r2SCAN predicts that Ta<sub>6</sub>MnFe<sub>5</sub> (space group Immm) has a local magnetic moment on Mn of 0.12 μB.
r2SCAN predicts that Y<sub>6</sub>Ge<sub>2</sub>C (space group P2<sub>1</sub>/c) has a local magnetic moment on C of -0.05 μB.
r2SCAN predicts that SrSc<sub>2</sub>In<sub>2</sub> (space group P4/mbm) has a local magnetic moment on Sc of 0.29 μB.
r2SCAN predicts that AgCu<sub>2</sub>F<sub>6</sub> (space group C2/m) has a local magnetic moment on Ag of 0.33 μB and a local magnetic moment on Cu of 0.91 μB.